Simulation summary

step in which adsorbed C2H4 and adsorbed O react to give adsorbed CH2CH and adsorbed OH on Ru(10-15) by rev-vdW-DF2 (remark: not checked against measurements) -> reaction energy relative to isolated adsorbed species, without coadsorbate interactions 0.32 eV
elementary step Mo((CH3)3CN)(ads) → Mo(ads) + (CH3)3CN(ads) on the Mo(111) surface by optB88-vdW//rev-vdW-DF2 (remark: this method puts whole depositions too far uphill) -> reaction energy relative to isolated adsorbed species, without coadsorbate interactions 0.28 eV